First-principles data

According to DFT (r2SCAN), TaRh$_2$Al(1 1 0) in P4/mmm (d$_{slab}$ = 8.1 Å) has an electron work function of 4.63 eV.
At the DFT (r2SCAN) level, Sr$_2$Hg$_4$In$_2$BiSb in Cm shows a formation energy per atom of -0.42 eV atom⁻¹.
At the r2SCAN+rVV10 level, S substituting for Se (4-fold site) in Co4GaSe8 in I-4m2 (1 in 16) shows a N(E) within ~0.4 eV of E$_F$ of 0.499 states/eV per atom.
At the AM05 level, a magnesium-on-indium substitution in PdCu$_4$In in F$\bar{4}$3m (1/4 substitution) shows a N(E) within ~0.4 eV of E$_F$ of 0.366 states/eV per atom.